r2SCAN + SOC gives 1T-TiS2 in P-3m1 (remark: The undoped crystal's own electrons and holes change the coefficient by 10 μV/K or more up to 10¹⁹ per cm³ at 300 K, up to 10²⁰ at 600 K and up to 10²⁰ at 900 K, and the second set's often at heavier doping and lower temperature too. Those values hang on the gap, and on giving electrons and holes the same relaxation time. r2SCAN usually makes a gap too narrow. HSE06 gives these bands a gap of 0.57 eV) an intrinsic Seebeck coefficient along the a axis at 300 K of 109 μV/K, an intrinsic Seebeck coefficient along the a axis at 600 K of 55 μV/K, an intrinsic Seebeck coefficient along the a axis at 900 K of 31 μV/K, a Seebeck coefficient along c at zero doping and T = 300 K of -143 μV/K, a Seebeck coefficient along c at zero doping and T = 600 K of 140 μV/K and a Seebeck coefficient along c at zero doping and T = 900 K of 166 μV/K.
r2SCAN+U predicts that Ag1 Ni1 O6 Pd2 in C2/m (at a temperature of 600 K) has an upper cut-off frequency enclosing 50% of the integrated spectral thermal conductivity κ(ω) for 100 nm grains of 152 cm^-1 and an upper cut-off frequency enclosing 90% of the integrated spectral thermal conductivity κ(ω) for 100 nm grains of 286 cm^-1.
DFT (r2SCAN) gives B16 Co5 in Pmma (at a temperature of 300 K) (remark: metallic, and in good metals electrons carry most of the heat; the lattice part leaves out scattering by electrons, so may be too high) a lattice thermal conductivity along the a axis of 11 W/mK, a LTC along the b-axis of 19 W/mK and a κL,c of 15 W/mK.
DFT (r2SCAN) gives MoTe2O7 in P21/c (at 300 K) a lattice thermal conductivity along the a axis of 1.6 W/mK, a LTC along the b-axis of 1.3 W/mK and a κL,c of 1.7 W/mK.